DFT results

According to r2SCAN+rVV10, tetragonal As₄Mg₂SiSn in No. 82 has a bulk/shear modulus ratio of 2.17, a longitudinal sound velocity of 4.90 km/s, a transverse elastic wave velocity v_t of 2.62 km/s, an average elastic wave velocity v_m of 2.92 km/s, a T_Debye of 297 K and a κ_L,min of 0.66 W m-1 K-1. At the r2SCAN+U shifted to the HSE06 gap level, trigonal CoF₆SrZn in No. 163 shows an index of refraction at 589 nm for light polarized perpendicular to the c-axis of 1.48 and a refractive index n in the crystallographic c direction at λ = 589 nm of 1.47. According to DFT (r2SCAN), monoclinic C₃Ge₃Ta₄Ti₂ in No. 15 has a plasma frequency of 4.28 eV, a r.m.s. Fermi speed of 4.24 ×10⁵ m/s, a ρ_0λ product of 13.3 ×10⁻¹⁶ Ω m², a minimum plasma frequency of 3.29 eV, a largest intraband plasma frequency of 4.77 eV and a best-axis ρλ of 11.0 ×10⁻¹⁶ Ω m². At the DFT (r2SCAN) level, tetragonal Al₃IrLa in No. 107 shows a distance between the nearest iridium and aluminum atoms of 2.45 Å and a distance between the nearest lanthanum and aluminum atoms of 3.21 Å. According to r2SCAN+rVV10 shifted to the HSE06 gap, orthorhombic CdCl₂IK in No. 63 has a photon energy at which the direct absorption coefficient reaches 1 μm⁻¹ of 3.95 eV, a calculated E_onset − E_g of 0.30 eV, a photon energy at which the direct absorption coefficient reaches 10 μm⁻¹ of 4.32 eV, a 589 nm absorption coefficient due to k-conserving transitions of 0.00 per μm and a maximum theoretical PV efficiency for a 0.5-micrometer-thick absorber (direct absorption only) of 0.1 %. According to DFT (r2SCAN), tetragonal CCa₂InIr in No. 123 has a bulk modulus K of 82 GPa. According to DFT (r2SCAN), tetragonal HoSe₂ in No. 129 has an interband imaginary permittivity ε″ at 3 eV of 2.0 and an interband imaginary permittivity ε″ at 5 eV of 12. According to DFT (r2SCAN), cubic AuNi₄Pd in No. 216 (remark: metallic, and in good metals electrons carry most of the heat) has a bulk/shear modulus ratio of 2.60, a longitudinal sound velocity of 4.95 km/s, a transverse elastic wave velocity v_t of 2.50 km/s, an average elastic wave velocity v_m of 2.80 km/s, a T_Debye of 360 K and a κ_L,min of 1.0 W m-1 K-1. At the DFT (r2SCAN) level, Y2Pt3AuSi4 in P-4m2 shows an interband imaginary permittivity ε″ at 0.5 eV of 36, an interband imaginary permittivity ε″ at 0.75 eV of 25, an interband imaginary permittivity ε″ at 1 eV of 18, an interband imaginary permittivity ε″ at 1.25 eV of 19, an interband imaginary permittivity ε″ at 1.5 eV of 18 and an interband imaginary permittivity ε″ at 2 eV of 10. According to DFT (r2SCAN), rhombohedral GePt₃Sr₂ in No. 166 has a V_zz(Sr) of 0.51 ×10²¹ V/m², a (V_xx − V_yy)/V_zz at the Sr site of 0.00, a magnitude of C_Q(Sr) of 3.77 MHz, a highest-frequency Sr NQR line of 0.628 MHz, a V_zz(Ge) of 3.93 ×10²¹ V/m² and a (V_xx − V_yy)/V_zz at the Ge site of 0.00. At the hybrid DFT (HSE06) level, monoclinic C₁₈H₁₄O in No. 4 shows a calculated minimum direct band gap of 3.54 eV and a calculated band gap with SOC of 3.30 eV. According to DFT (r2SCAN), tetragonal AlHfRh₄Zn₂ in No. 123 has a number of 5d electrons per hafnium atom in filled states of 3.0, an E_F-referenced center of mass of the occupied Hf 5d partial DOS of -3.21 eV, a number of 4d electrons per rhodium atom in filled states of 8.5, an E_F-referenced center of mass of the occupied Rh 4d partial DOS of -2.62 eV, a number of 3d electrons per zinc atom in filled states of 10 and an E_F-referenced center of mass of the occupied Zn 3d partial DOS of -7.10 eV.